DFT results

| compound | case | functional | remark | log10 of the forward rate constant in s⁻¹ at 200 °C, per site at unit coverages | log10 of the forward rate constant in s⁻¹ at 300 °C, per site at unit coverages | log10 of the forward rate constant in s⁻¹ at 400 °C, per site at unit coverages |
|---|---|---|---|---|---|---|
| reaction Rh(EtCp)(chd)* + O* → Rh(cyclo[C(CHCH3)CHCHCHCH])(chd)* + OH* on Rh(211) precovered with 7.9 O per nm² | 1.78 nm² cell, chd: 1,3-cyclohexadiene | harmonic transition-state theory on rev-vdW-DF2 | this method missed its lab check on clean surfaces' barriers; the layer rearranges into a higher form than its reference, and a lower one may exist; an adsorbate's ring lies on the surface, and has nearly left its metal; may be too fast, as any rise to the separated fragments isn't counted | 3.1 | 4.9 | 6.2 |